Simulation summary

Crystal; Case; Functional; Remark; Harmonic O-H stretching frequency [1/cm]; r(O–H) [angstrom]; Bader net charge on hydrogen [e]
low-density amorphous InGaZnO4 (mass density 4.75 g/cm³) containing an H_i defect; q = +1, hydroxyl site: O coordinated by Zn (1.95 Å), Zn (2.14 Å), In (2.25 Å), next O 1.57 Å away from H; r²SCAN; "a learned potential made the glass; this method's wavenumbers just missed their lab check"; 2772; 1.012; 0.61